At the r²SCAN level, Cu3Sn [Pmmn] (D0a structure, axes b < c < a, in tension along [001], other stresses relaxed) shows a smallest copper–copper separation at maximum stress between atoms that were neighbours at zero strain of 2.51 Å, a d_max(Cu–Cu) at peak stress over the neighbour pairs of the undeformed lattice of 3.59 Å, a minimum Cu–Sn distance at maximum stress among atoms that are neighbors in the unstrained crystal of 2.7 Å and a max. Cu-Sn interatomic distance at max. stress (zero-strain neighbor list) of 3.15 Å.